| compound | symmetry | method | result |
|---|---|---|---|
| CaCoNi | Imma, No. 74 | r2SCAN | (ρλ)_max (worst transport axis) 19.5 ×10⁻¹⁶ Ω m²; spin polarization of the current 27 % |
| Mg6AuAl2 | P-62m | r2SCAN | (ρλ)_max (worst transport axis) 15.8 ×10⁻¹⁶ Ω m² |
| GeSi3Y4 | Pmm2, No. 25 | r2SCAN | (ρλ)_max (worst transport axis) 71.4 ×10⁻¹⁶ Ω m² |
| Sc4P2SeS | I-4m2 | r2SCAN | (ρλ)_max (worst transport axis) 23.8 ×10⁻¹⁶ Ω m² |
| Ag2Au6Pd3 | C2/m, No. 12 | r2SCAN | (ρλ)_max (worst transport axis) 17.8 ×10⁻¹⁶ Ω m² |
| Ti5NbMn6 | Immm | r2SCAN | (ρλ)_max (worst transport axis) 10.6 ×10⁻¹⁶ Ω m²; spin polarization of the current -38 % |
| Y4ZrCo5 | P4/mmm | r2SCAN | (ρλ)_max (worst transport axis) 52.9 ×10⁻¹⁶ Ω m² |
| Ge4Ni15V | P4/mmm, No. 123 | r2SCAN | (ρλ)_max (worst transport axis) 83.1 ×10⁻¹⁶ Ω m² |
| WMo3B4 | Imm2 | r2SCAN | (ρλ)_max (worst transport axis) 14.6 ×10⁻¹⁶ Ω m² |
| AgCo2Ti2 | P4/mbm, No. 127 | r2SCAN | (ρλ)_max (worst transport axis) 21.3 ×10⁻¹⁶ Ω m² |
| GaRu2Sc3 | P4/mmm, No. 123 | r2SCAN | (ρλ)_max (worst transport axis) 19.3 ×10⁻¹⁶ Ω m² |
| Ge3Pd2RuSc3 | Amm2, No. 38 | r2SCAN | (ρλ)_max (worst transport axis) 51.4 ×10⁻¹⁶ Ω m² |
| Al3GaPt4 | R3, No. 146 | r2SCAN | (ρλ)_max (worst transport axis) 33.2 ×10⁻¹⁶ Ω m² |
| Ga4PdPtY2 | Amm2, No. 38 | r2SCAN | (ρλ)_max (worst transport axis) 20.8 ×10⁻¹⁶ Ω m² |
| HfSnZr2 | P4/mmm, No. 123 | r2SCAN | (ρλ)_max (worst transport axis) 14.0 ×10⁻¹⁶ Ω m² |
| CRuTi | P-62m, No. 189 | r2SCAN | (ρλ)_max (worst transport axis) 30.7 ×10⁻¹⁶ Ω m²; spin polarization of the current 18 % |
| ZrTaS4 | C2/m | r2SCAN+rVV10 | (ρλ)_max (worst transport axis) 207 ×10⁻¹⁶ Ω m² |
| GaPd5Y | P4/mmm, No. 123 | r2SCAN | (ρλ)_max (worst transport axis) 18.0 ×10⁻¹⁶ Ω m² |
| NbNiGe2 | P4/nmm | r2SCAN | (ρλ)_max (worst transport axis) 44.7 ×10⁻¹⁶ Ω m² |
| Al4PdRh | C2/m, No. 12 | r2SCAN | (ρλ)_max (worst transport axis) 35.7 ×10⁻¹⁶ Ω m² |
| AgBaPRu | P4/nmm, No. 129 | r2SCAN | (ρλ)_max (worst transport axis) 44.8 ×10⁻¹⁶ Ω m² |
| Ca2Pt3Si4Zr | P-4m2, No. 115 | r2SCAN | (ρλ)_max (worst transport axis) 66.3 ×10⁻¹⁶ Ω m² |
| AlC2SnZr4 | P-6m2, No. 187 | r2SCAN | (ρλ)_max (worst transport axis) 30.9 ×10⁻¹⁶ Ω m² |
| InPd2Sr5 | I4/mcm, No. 140 | r2SCAN | (ρλ)_max (worst transport axis) 60.4 ×10⁻¹⁶ Ω m² |